## Ga2AlNAs2 (P3m1, no. 156)
PET-MAD-S 1.6 (machine-learned potential) results
K0: 90 GPa

## TiB12C2 (R-3m, no. 166)
PET-OMAD-S (machine-learned potential) results
K0: 209 GPa